Computed values

## AuFe2Pd3 (P4/mmm)
r2SCAN meta-GGA results
density of states within about 0.2 eV of the Fermi level: 0.676 states/eV per atom
spin polarisation near the Fermi level: -63.25 %
largest spin moment on one atom: 3.334 μB

## CuHoPb (P63mc), (11-20) facet, 4.6 Å thick film
DFT (PBEsol) results
remark: doubtful
density of states within about 0.2 eV of the Fermi level: 1.679 states/eV per atom